First-principles data

| crystal | system | method | remark | calculated mean energy of the Sn p level in the gap (above the valence band edge) [eV] | calculated bottom of the Sn p level in the gap (above the valence band edge) [eV] | calculated top of the Sn p level in the gap (above the valence band edge) [eV] | in-gap Sn p-level filling [%] | share on Sn of the Sn p level in the gap [%] |
|---|---|---|---|---|---|---|---|---|
| F-43m 3C-SiC with Sn impurities filling 3.12% of the C sites (N_Sn = 1.5×10²¹ cm⁻³) | neutral dopants arranged periodically, fixed undoped r2SCAN cell, without spin-orbit interaction | LAK on r2SCAN geometries | not checked against measurements; the valence band edge is ill-defined | 0.79 | 0.43 | 1.07 | 100 | 34 |